DFT results

Compound; Space group; Functional; Result
Hg2Pb2S3Te; Pmmm; r2SCAN; "mass density 8.386 g/cm3; average distance from each atom to its closest neighbor 2.888 Å; lattice constant a 4.124 Å; lattice parameter b 6.039 Å; cell parameter along the c axis 8.263 Å; mean bond length between the Pb site and its 6 nearest neighbours 2.952 Å"
Bi2SnCu; I-42d; r2SCAN; "mass density 7.661 g/cm3; average distance from each atom to its closest neighbor 2.692 Å; lattice constant a 6.406 Å; cell parameter along the c axis 12.68 Å; mean bond length between the Cu site and its 4 nearest neighbours 2.609 Å"